{"compound": "4H-silicon carbide", "system": "Al–O complex (Al_{Si}–O_{i}), 4H polytype, charge state +1, point group Cs", "method": "HSE06 at r2SCAN's lattice", "oxygen–carbon bond distance in the defect center [angstrom]": 1.308, "aluminum–oxygen bond distance in the defect center [angstrom]": 1.936}
{"compound": "pristine titanium (0001) substrate", "system": "O atom (in C5HF4O2; bonded to C, and to 3 Ti of the surface; one of 2 alike) of reacted hexafluoroacetylacetone (enol) (split into C5HF4O2 (on Ti), 2 × F (on Ti) and H (on Ti)), θ = 0.84 nm⁻²", "method": "r2SCAN+rVV10", "remark": "other products may be lower", "d_O-C [angstrom]": 1.38, "shortest O–Ti bond length to the surface [angstrom]": 2.05, "O-Ti bond length to surface (max) [angstrom]": 2.17, "vertical distance above the highest heavy atom of the adsorbate-free surface [angstrom]": 1.3}